Calculations on an In atom (bonded to 5 O and 1 H; to 6 O without the defect; 1.96 Å from the defect) at interstitial H (charge -1; as H on metal; nearest metals In at 1.8 Å, In at 2.0 Å, Ga at 2.8 Å, Ga at 2.8 Å and In at 3.2 Å) in amorphous In-Ga oxide (In:Ga = 1:5) with LAK on r2SCAN geometries (remark: such values missed their lab check, which had only other elements; a learned potential made the glass; usually not the lowest form at this charge; includes a lasting rearrangement of the glass) yield a ¹¹⁵In quadrupolar coupling constant C_Q of 258 MHz.

Calculations on 2 Cl added to a regular Si-Si bond near the interface of SiO₂ on the (001) face of Si (model 2) (1.9 Å into the Si from interface 1) with HSE06 (remark: one site in one model; its depth differs with its charge; not checked against measurements) yield a reaction energy ΔE for passivation with a reservoir of Cl₂ molecules (Fermi level in the middle of the silicon band gap, negative when exothermic) of -1.36 eV and a passivation reaction energy (negative if exothermic) from 2 HCl, releasing H2 (Fermi level at mid-gap of Si) of 0.60 eV.

With transition-state theory with Eckart tunneling on ωB97M-V//ωB97X-D3(BJ), we obtain for the gas-phase formation of SiCl(CH₃)(OH)₂ and CH₄ from SiCl(CH₃)₂(OH) and H₂O by protonolysis (remark: this method missed its lab check on rates) a log10 of the bimolecular rate constant in cm³/(molecule·s) at 100 °C (high-pressure limit) of -37.2, a log10 of the bimolecular rate constant in cm³/(molecule·s) at 200 °C (high-pressure limit) of -32.5, a log10 of the bimolecular rate constant in cm³/(molecule·s) at 300 °C (high-pressure limit) of -29.4 and a log10 of the bimolecular rate constant in cm³/(molecule·s) at 400 °C (high-pressure limit) of -27.2.

Calculations on the Lu_Hf–Sc_Hf complex in baddeleyite-type hafnium oxide (charge -1, spin 1/2, about C1 symmetry, nucleus: Sc with 7 O at 2.06 to 2.25 Å, part of the defect, 2.1 Å from the atom with the most spin) with DD-PBE0 on HSE06 geometries (remark: not checked against measurements; this charge is never the stable one; the sign means little, as η is near 1) yield an eQV_zz/h at the ⁴⁵Sc nucleus of -5.40 MHz.

With HSE06, we obtain for tin in place of silicon close to where SiO₂ meets the polar surfaces of the 4H polytype of SiC (1.2 Å into the amorphous SiO2 from interface 2, the C face, (000-1), of 4H-SiC against SiO2, at a site bonded to 1 C + 3 O) (remark: one site in one model; includes a wider rearrangement of the stack; its depth differs with its charge; this method missed its lab check) an E_vert(-1 → -2) − E_V in 4H-SiC of 3.38 eV, an energy gained by relaxing the defect in charge state -2 from the geometry of charge state -1 of 0.56 eV, an E_vert(-2 → -1) − E_V in 4H-SiC of 2.23 eV, an energy gained by relaxing the defect in charge state -1 from the geometry of charge state -2 of 0.59 eV and a ΔQ = (Σ m_i ΔR_i²)^½ between charge states -1 and -2 of 1.9 amu^½ Å.

With HSE06 on r2SCAN geometries, we obtain for an In atom (bonded to 6 O at 2.13 to 2.35 Å) in amorphous mixed oxide of indium, gallium and zinc in the atomic proportions 4:1:1 (defect-free, quenched sample 7) (remark: such values missed their lab check, which had only other elements; a learned potential made the glass) a ¹¹⁵In quadrupolar coupling constant C_Q of -128 MHz.

Calculations on a ZrSSe/HfSe₂ van der Waals bilayer in AbC AbC stacking, upper ZrSSe layer with Se facing HfSe₂, S facing vacuum and Zr in between (sites lettered from the bottom, anions in capitals, strained to a common lattice) with r2SCAN+rVV10 (remark: not checked against measurements) yield an interlayer distance between facing atomic planes of 3.102 Å, a potential step ΔV (upper minus lower vacuum) of 34.6 mV, an interlayer shear frequency ω_S in the rigid-layer model of 16.9 cm⁻¹, an interlayer breathing mode frequency in the rigid-layer approximation of 31.1 cm⁻¹ and an electron transfer between the layers (positive when the upper layer gains electrons) of 1.16 ×10¹² cm⁻².

With RPBE ΔSCF on r2SCAN+rVV10 geometries, we obtain for a C atom (bonded to H and 2 C, and to O of the surface) of intact adsorbed CpH on Ir(111), with a quarter layer of O in fcc hollows (2×2) (coverage 0.98 per nm²) (remark: its lab check passed, but had no case like this; a bond of the surface opens) a C 1s binding energy (referenced to the Fermi level, calibrated to one measured line) of 285.37 eV.

Calculations on an O atom (bonded to 2 Ga and 1 Zn; 3.22 Å from the defect) at an O vacancy (charge +2; the missing O was bonded to 2 Ga and 2 Zn; nearest metals Ga at 2.2 Å, Ga at 2.4 Å, Zn at 2.5 Å, Zn at 2.8 Å and Ga at 3.4 Å) in a-GaZnO (Ga:Zn = 5:1) with HSE06 on r2SCAN geometries (remark: such values missed their lab check; a learned potential made the glass) yield a ¹⁷O NMR quadrupolar coupling parameter C_Q of 4.96 MHz.

Calculations on Ti replacing Si at the (111) twin boundary in NiSi with the MnP structure (one solute atom per 1.14 nm²) with r2SCAN (remark: not checked against measurements; the cut leaves faces that lie above the crystal's plain ones) yield a Δ(2γ_int) per solute atom in the Rice-Wang model, solute at its most stable site on either fracture surface (negative = embrittling) of -0.42 eV, a change in the Griffith work of interfacial separation due to the solute (most stable site on either fracture surface) of -0.06 J/m2 and a surface segregation energy from a substitutional site in bulk NiSi, solute at its most stable site on either fracture surface (negative if bound) of -0.84 eV.

With PBEsol ΔSCF on r2SCAN+rVV10 geometries, we obtain for a C atom (in C3H8N; bonded to 3 H and N) of the adsorbed product of the step Hf(NEtMe)4 → Hf(NEtMe)3* + NEtMe* on bare α-quartz SiO2(0001), closed by siloxane bridges (coverage 0.70 per nm²) (remark: its lab check passed, but had no case like this; the product may have lower forms) a binding energy E_b of the carbon 1s level with respect to the vacuum level of the surface without adsorbates (calibrated to one measured line) of 291.52 eV.

Calculations on thermal atomic layer deposition of CoSi₂ from sequential pulses of cyclopentadienylcobalt dicarbonyl and SiH₂Cl₂ on the Co/Si-terminated CoSi₂(110) surface (doses: 10 Pa for 2 s then 100 Pa for 10 s, with 5 s purges) with a mean-field microkinetic model on r2SCAN+rVV10//rev-vdW-DF2 (worse than guessing on published processes) (remark: this model missed its lab check; the precursor already loosens a ligand as it lands; the model has no sink for the precursor's carbon, so any that stays limits growth; some by-products' volatility is assumed; saturation is unsure, as dense layers rebuild the surface; no growth of CoSi2; that may be false, as this functional puts deposition too far uphill) yield a net GPC (Co, 100 °C) of 0.00 atoms/nm² and a net GPC (Si, 100 °C) of 0.00 atoms/nm².